Calculated properties

Be<sub>2</sub>Zn<sub>3</sub>SSe<sub>4</sub> (Cm, No. 8) by HSE06 => calculated min. direct gap 3.236 eV
Au<sub>4</sub>Ag (I4/mmm, No. 139) by HSE06 => D(E) averaged from about 0.4 eV below to about 0.4 eV above E<sub>F</sub> 0.217 states/eV per atom
WRu<sub>3</sub>CoSi<sub>5</sub> (P4mm, No. 99), Fe<sub>Ru</sub> (next to 1 Co, 4 Ru, 8 Si and 1 W), 1-in-12 replacement by HISS => D(E) averaged from about 0.4 eV below to about 0.4 eV above E<sub>F</sub> 0.320 states/eV per atom
Mn<sub>2</sub>SnF<sub>6</sub>(11-20) surface (P-31m, No. 162), d<sub>slab</sub> = 8.3 Å by r2SCAN+rVV10 (remark: doubtful: it includes the strain energy of another functional's geometry) => γ<sub>surf</sub> 0.42 J m-2
SrPd<sub>2</sub>Ga (R-3m, No. 166) by HSE06 => D(E) averaged from about 0.4 eV below to about 0.4 eV above E<sub>F</sub> 0.341 states/eV per atom
Ti<sub>12</sub>NiAl<sub>3</sub> (P4/mmm, No. 123) by HISS => D(E) averaged from about 0.4 eV below to about 0.4 eV above E<sub>F</sub> 0.783 states/eV per atom
TaIr (Pmma, No. 51), Mo<sub>Ir</sub> (site 2 of 2), 1-in-12 replacement by r2SCAN (remark: doubtful: the cell, or its vacuum, may be too small for this result) => D(E) averaged from about 0.4 eV below to about 0.4 eV above E<sub>F</sub> 0.681 states/eV per atom
CrPt<sub>4</sub>PdP (P4/mmm, No. 123), P<sub>i</sub>[0], calculated in a cell of 28 atoms by r2SCAN (remark: doubtful: this method may have relaxed the cell to another structure than the given one) => D(E) averaged from about 0.4 eV below to about 0.4 eV above E<sub>F</sub> 0.584 states/eV per atom, spin polarization ratio near the Fermi energy 50.66 %, total spin magnetic moment of the cell 14.54 μB, largest local spin magnetic moment μ<sub>spin</sub> 3.454 μB
Hf4Nb2Al3C3 (C2/c), neutral H interstitial, 24-atom cell by r2SCAN => D(E) averaged from about 0.4 eV below to about 0.4 eV above E<sub>F</sub> 0.290 states/eV per atom
Ta<sub>2</sub>Mn<sub>3</sub>Si (P6<sub>3</sub>/mmc, No. 194) by PBEsol => bulk modulus B 256 GPa
Mg3Y3PdCu2 (P-62m), (10-10) surface, 6.4 Å film by PBEsol => D(E) averaged from about 0.2 eV below to about 0.2 eV above E<sub>F</sub> 0.861 states/eV per atom
Ag2MnSnS4 (I-4) by GW (G0W0 from r2SCAN) => calculated largest energy gap near the Fermi level 1.370 eV, calculated electronic gap between occupied and empty levels 1.370 eV; vs measured: Ag2MnSnS4 (monoclinic): band gap 2.0 eV
Mn<sub>2</sub>Ir<sub>2</sub>Co<sub>2</sub>GaSi (P-4m2, No. 115) by PBEsol => D(E) averaged from about 0.4 eV below to about 0.4 eV above E<sub>F</sub> 0.416 states/eV per atom, spin polarization ratio near the Fermi energy 77.15 %, largest local spin magnetic moment μ<sub>spin</sub> 3.265 μB
Au<sub>2</sub>Ag<sub>2</sub>SnBi(100) surface (I4mm, No. 107), d<sub>slab</sub> = 6.2 Å by SG4 (remark: doubtful) => D(E) averaged from about 0.2 eV below to about 0.2 eV above E<sub>F</sub> 0.249 states/eV per atom
ThOsSi3 (I4mm) by r2SCAN => D(E) averaged from about 0.4 eV below to about 0.4 eV above E<sub>F</sub> 0.332 states/eV per atom
SrMgPdGe<sub>2</sub> (I-4m2, No. 119) by PBEsol => E<sub>form</sub> -0.63 eV per atom